Simulation summary

Ru-site Al in the Σ5 (310)/[001] symmetric tilt GB of RuAl with the CsCl structure, segregant areal density 1.18 nm^-2 / GGA-PBEsol (remark: not checked against measurements) / segregation energy relative to the equivalent site in bulk RuAl (negative if bound), most stable site -1.07 eV